Computed values

| formula | space group | theory | volume [Å³/atom] |
|---|---|---|---|
| Sr4MnO5 | Pmn21 | r2SCAN+U | 16.3 |
| ScPtC | P42/mmc | DFT-r2SCAN | 15.1 |